First-principles data

Formula; Symmetry; Functional; Theoretical Eg^dir [eV]
SrMg₂Ga₂N₄; Cm, no. 8; HSE06; 2.99